| Formula | Case | Functional | Remark | Harmonic ν(O-H) [1/cm] | Oxygen–hydrogen bond length [Å] | Bader net charge on hydrogen [e] |
|---|---|---|---|---|---|---|
| interstitial hydrogen in low-density amorphous InGaZnO₄ (4.75 g/cm³) | q = +1, hydroxyl, r(O–Zn) = 1.91 Å, r(O–Ga) = 1.95 Å, r(H···O) = 2.32 Å for the next-nearest O | r2SCAN | a learned potential made the glass; this method's wavenumbers just missed their lab check | 3643 | 0.972 | 0.61 |